Simulation summary

Q: What does WC give for neutral Pᵢ in rhombohedral Ga₃AlP₂As₂ (R3m, rhombohedral) (32-atom cell) (remark: doubtful: the moment doesn't fit the electron count, so bands are partly filled on this k-mesh)?
A: The M_tot per cell is 0.596 μB and the largest atomic spin magnetic moment is 0.115 μB.

Task: estimate the PBEsol result for Mg substituting for Li in Li6CoCl8 (I4/mmm) (1 in 12).
Answer: M_tot per cell 4.999 μB and largest atomic spin magnetic moment 2.186 μB